## Cu2InBTe4 in I-4
DD-r²SCANH results
calculated lowest direct band-gap energy E_dir: 1.494 eV

## carbon dioxide in Pbcn, -2.25% biaxial strain in the (100) plane
r²SCAN0 results
calculated E_g: 9.5 eV

## TaPt2Se3Te3 in Cm, at 4 GPa
r²SCAN+D3(BJ) results
volume: 23 Å3/atom

## beryllium monoxide in P42/mnm, +3% biaxial strain in the (100) plane
HSE06+BSE results
binding energy E_bind of the lowest momentum-direct exciton: 0.664 eV
excitation energy of the lowest-lying bright excitonic state: 8.059 eV
onset energy of strong light absorption (abs. coeff. 10/μm): 7.910 eV
reflectivity R(λ = 589 nm): 7.585 %
refractive index at 589 nm: 1.760
refractive index at 193 nm: 1.986
expt.: unstrained BeO (hexagonal, P63mc): refractive index = 1.719 (293 K); unstrained BeO (wurtzite, P63mc): exciton binding energy = 175 meV

## trigonal BaSi2 in P-3m1, +1.5% biaxial strain in the (11-20) plane, other dimensions held
N12-SX results
mean density of states in a window of roughly ±0.2 eV centred on E_F: 0.205 states/eV per atom
average Fermi velocity: 6.753 10⁵ m/s

## Sr2GaSe4 in P21/c
DFT (PBEsol) results
hole effective mass (harmonic mean over directions): 1.597 m0
Hill shear modulus: 17.75 GPa
Hill Young's modulus E_H: 45.80 GPa
polycrystalline Poisson's ratio ν (Hill average): 0.290
longitudinal sound speed in the polycrystalline material: 3.473 km/s

## C8H6BrN3O2 in P-1, -1.2% biaxial strain in the (001) plane
HSE06+D3(BJ) results
calculated E_g: 3.9 eV

## bcc elemental antimony, at 4 GPa
DFT (r2SCAN) results
mean density of states in a window of roughly ±0.2 eV centred on E_F: 0.561 states/eV per atom
average Fermi velocity: 15.51 10⁵ m/s

## brownmillerite Sr2Fe2O5 in Pbcm, +1.6% uniaxial strain along [010], other dimensions held
SevenNet-0 (machine-learned potential) results
strain energy E_s: 1.867 meV atom⁻¹
axial stress under uniaxial loading (tensile positive): 2.623 GPa

## Li4CuBr5 in R3m, +1% uniaxial strain along [11-20]
DFT (r2SCAN) results
calculated E_g: 2.0 eV

## Pb2TiRuO6 in P4/mmm
DFT (r2SCAN) results
mass density: 8.885 g/cm^3
average nearest-neighbor distance ⟨d_NN⟩: 2.124 angstrom
cell parameter a: 3.943 angstrom
c lattice constant: 7.926 angstrom
mean distance between the ruthenium site and the 6 closest atoms: 1.986 angstrom

## V2MoO8 in Cmm2
DFT (PBEsol) results
electron effective mass m*: 0.88 m0

## SrVF6 in R-3m
DFT (PBEsol) results
formation energy from the elements: -3.2 eV per atom

## BaAl2B2O7 in Cmcm
SevenNet-l3i5 (machine-learned potential) results
remark: without LO-TO splitting
highest phonon wavenumber at q = 0 (without LO–TO splitting): 1370 cm⁻¹

## caesium hexachlorotantalate in R-3
DFT (PBEsol) results
mass density: 3.444 g/cm^3
average nearest-neighbor distance ⟨d_NN⟩: 2.509 angstrom
cell parameter a: 6.852 angstrom
c lattice constant: 18.73 angstrom
average Cl-site bond length (first coordination sphere): 2.354 angstrom

## Mn2PtAl3 in Pmmm, spins up-down-up-down
HISS results
remark: doubtful: it relaxed to a cell whose proportions differ from the given one's by over 8%
calculated E_g: 0.0 eV

## C6F15P in R-3, at 4.5 GPa
r²SCANh results
calculated lowest direct band-gap energy E_dir: 5.920 eV

## Hf2SiGeO8 in Cmmm
r²SCAN+rVV10 results
electron effective mass m*: 0.43 m0

## Ca2MgSi2Se7 in P-421m
DFT-LDA results
remark: doubtful: it includes the strain energy of another functional's geometry
formation energy from the elements: -1.0 eV per atom

## Mg2Pt4B in Cmmm, -3% biaxial strain in the (001) plane
PET-OMAD-S (machine-learned potential) results
volume: 14 Å3/atom

## BaSrMg2In6 in C222, -3% biaxial strain in the (001) plane
AM05 results
mean density of states in a window of roughly ±0.2 eV centred on E_F: 0.329 states/eV per atom

## YbPd3B in Pm-3m
DFT (PBEsol) results
remark: 4f levels left out
calculated E_g: 0.0 eV

## Al8PAs3Sb4 in C2, +1.5% uniaxial strain along [010]
DFT (r2SCAN) results
cell parameter a: 8.315 angstrom
lattice parameter b: 11.92 angstrom
c lattice constant: 8.320 angstrom
mass density: 3.860 g/cm^3
average nearest-neighbor distance ⟨d_NN⟩: 2.500 angstrom
shortest Sb–neighbor distance in the first coordination shell: 2.653 angstrom

## Zn6SSeTe4 in P3m1
MACE-MPA-0 (machine-learned potential) results
lowest Γ-point phonon frequency excluding acoustic modes (imaginary reported as negative): 25.62 cm⁻¹